First-principles data

When Hf substituting for Nb (8-fold site) in Nb5W4 (space group I4/mmm) (1 in 15) is calculated with SevenNet-l3i5 (machine-learned potential), the substitutional energy is 0.3 eV.
When sulfur-site selenium (Se_S) (site 2 of 2) in orthorhombic silver thioaluminate (AgAlS2) (space group Pna21) (sublattice concentration 1/16) is calculated with PBEsol, the substitutional energy is 0.4 eV.
We ran PBEsol on aluminum-site gallium (Ga_Al) (3-fold site) in hexagonal Ba3Al5 (space group P63/mmc) (sublattice concentration 1/20) and found that its substitutional energy is -0.5 eV.
When arsenic-site selenium (Se_As) in chalcopyrite cadmium silicon diarsenide (sublattice concentration 1/16) is calculated with HSE06 (remark: doubtful: it includes the strain energy of another functional's geometry), the substitutional energy is 0.7 eV.